| formula | symmetry | system | method | result |
|---|---|---|---|---|
| In2B4N3P3 | P3m1 | - | rev-vdW-DF2 | ΔEf 0.41 eV atom⁻¹ |
| rhombohedral LuYO₂F₂ | R3m | using the SmYO₂F₂ cell parameters | PBEsol | calculated Eg (direct) 4.981 eV |